Calculated properties

crystal & symmetry & case & experiment & method & result \\
\hline
TiTaFe$_{2}$ & Fm$\bar{3}$m, #225 & - & - & DFT-r2SCAN & density 10.29 g/cm³; energy above competing phases 29 meV/atom; cohesive energy 5.63 eV/atom; states at Fermi level 0.51 per eV per atom \\
Zn$_{3}$Mn$_{5}$O$_{8}$ & P6$_{3}$mc, #186 & - & - & r2SCAN+U & density 4.87 g/cm³; energy above competing phases 13 meV/atom \\
hexagonal LiZnSb & - & - & density 5.222 g/cm³ (GaGeLi type) & r2SCAN+rVV10 & density 5.39 g/cm³; energy above competing phases -52 meV/atom; cohesive energy 2.47 eV/atom \\
SrZn2MoN4 & Pnma & - & - & DFT-r2SCAN & density 5.56 g/cm³; energy above competing phases 9 meV/atom; cohesive energy 4.29 eV/atom \\
Na4CdFe2SnO8 & C2/m & - & - & DFT-r2SCAN & density 5.09 g/cm³; energy above competing phases 69 meV/atom; cohesive energy 4.25 eV/atom \\
SnGe & P21/m & - & - & DFT-r2SCAN & density 5.53 g/cm³; energy above competing phases 50 meV/atom; cohesive energy 3.52 eV/atom; states at Fermi level 0.03 per eV per atom \\
Ca3V2O7 & Cmc21 & - & - & r2SCAN+U & density 4.03 g/cm³; energy above competing phases 13 meV/atom \\
Cu$_{7}$MgRh$_{6}$O$_{14}$ & P$\bar{1}$, #2 & - & - & DFT-r2SCAN & density 6.63 g/cm³; energy above competing phases 92 meV/atom; cohesive energy 4.49 eV/atom \\
Sn3As8 & I213 & - & - & DFT-r2SCAN & density 4.48 g/cm³; energy above competing phases 35 meV/atom; cohesive energy 2.97 eV/atom \\
NaLi$_{3}$Mo$_{2}$Tc$_{2}$O$_{12}$ & Pn$\bar{3}$, #201 & - & - & r2SCAN+U & density 5.03 g/cm³; energy above competing phases 70 meV/atom \\
Ga$_{2}$SiO$_{3}$ & P1, #1 & - & - & DFT-r2SCAN & density 4.08 g/cm³; energy above competing phases 61 meV/atom; cohesive energy 5.18 eV/atom; states at Fermi level 0.05 per eV per atom \\
Nb$_{2}$InSn & C2/m, #12 & - & - & DFT-r2SCAN & density 8.50 g/cm³; energy above competing phases 37 meV/atom; cohesive energy 4.77 eV/atom; states at Fermi level 0.48 per eV per atom \\
SrSnGe$_{3}$ & R$\bar{3}$m, #166 & - & - & r2SCAN+rVV10 & density 5.28 g/cm³; energy above competing phases 77 meV/atom; cohesive energy 3.81 eV/atom; states at Fermi level 0.10 per eV per atom \\
TlFeTe2 & P21/c & - & - & r2SCAN+rVV10 & density 6.83 g/cm³; cohesive energy 3.24 eV/atom \\
Cu$_{2}$Be$_{2}$O$_{5}$ & P1, #1 & - & - & DFT-r2SCAN & density 4.29 g/cm³; energy above competing phases 48 meV/atom; cohesive energy 4.91 eV/atom; states at Fermi level 0.06 per eV per atom \\
Sc$_{3}$GaO$_{4}$ & P3, #143 & - & - & DFT-r2SCAN & density 3.92 g/cm³; energy above competing phases 197 meV/atom; cohesive energy 6.39 eV/atom; states at Fermi level 0.13 per eV per atom \\
SrY$_{2}$BeO$_{5}$ & Pnma, #62 & ISPIN = 1 & - & DFT-r2SCAN & density 5.33 g/cm³; cohesive energy 6.45 eV/atom \\
Mn3Co & P42/mnm & - & - & DFT-r2SCAN & density 7.15 g/cm³; energy above competing phases 22 meV/atom; cohesive energy 3.75 eV/atom; states at Fermi level 0.53 per eV per atom \\
Ca$_{2}$TiVO$_{6}$ & P2$_{1}$/c, #14 & - & - & r2SCAN+U & density 4.16 g/cm³; energy above competing phases 4 meV/atom \\
MoRu$_{3}$ & P$\bar{6}$m2, #187 & - & - & DFT-r2SCAN & density 11.82 g/cm³; energy above competing phases 108 meV/atom; cohesive energy 6.07 eV/atom; states at Fermi level 0.97 per eV per atom \\
Pt$_{3}$CTe & P2$_{1}$, #4 & - & - & r2SCAN+rVV10 & density 13.77 g/cm³; energy above competing phases 98 meV/atom; cohesive energy 5.77 eV/atom; states at Fermi level 0.44 per eV per atom \\
Ni$_{2}$InGaO$_{5}$ & P$\bar{1}$, #2 & - & - & r2SCAN+U & density 6.45 g/cm³; energy above competing phases 31 meV/atom \\
Au$_{6}$AlSi & Pmc2$_{1}$, #26 & - & - & DFT-r2SCAN & density 14.27 g/cm³; energy above competing phases 35 meV/atom; cohesive energy 3.70 eV/atom; states at Fermi level 0.28 per eV per atom \\
BiSbS & Cm, #8 & - & - & r2SCAN+rVV10 & density 7.07 g/cm³; energy above competing phases 29 meV/atom; cohesive energy 3.03 eV/atom; states at Fermi level 0.07 per eV per atom \\
Ti$_{4}$FeCoRh$_{4}$Sn$_{4}$ & P$\bar{4}$2m, #111 & - & - & DFT-r2SCAN & density 8.41 g/cm³; energy above competing phases 24 meV/atom; cohesive energy 5.10 eV/atom; states at Fermi level 0.51 per eV per atom \\
La$_{2}$ScN$_{3}$ & Pmmn, #59 & - & - & DFT-r2SCAN & density 6.20 g/cm³; energy above competing phases 71 meV/atom; cohesive energy 6.05 eV/atom \\
Pr3Lu3CrSbTe & Pnnm & - & - & DFT-r2SCAN & density 7.63 g/cm³; energy above competing phases 212 meV/atom; states at Fermi level 0.66 per eV per atom \\
PdCuC & P3m1, #156 & - & - & DFT-r2SCAN & density 8.82 g/cm³; energy above competing phases 870 meV/atom; cohesive energy 4.42 eV/atom; states at Fermi level 0.34 per eV per atom \\
Sc2Ag3Ge3 & Amm2 & - & - & DFT-r2SCAN & density 7.16 g/cm³; energy above competing phases 98 meV/atom; cohesive energy 3.89 eV/atom; states at Fermi level 0.36 per eV per atom \\
ScMo$_{2}$N$_{3}$ & Cmcm, #63 & - & - & DFT-r2SCAN & density 7.42 g/cm³; energy above competing phases 87 meV/atom; cohesive energy 5.95 eV/atom; states at Fermi level 0.28 per eV per atom \\
Pd4Hg4CdTe & P-4m2 & - & - & r2SCAN+rVV10 & density 12.16 g/cm³; energy above competing phases 79 meV/atom; cohesive energy 2.69 eV/atom; states at Fermi level 0.35 per eV per atom \\
Ni$_{7}$Zn & Fm$\bar{3}$m, #225 & - & - & DFT-PBEsol & density 9.32 g/cm³; states at Fermi level 1.21 per eV per atom \\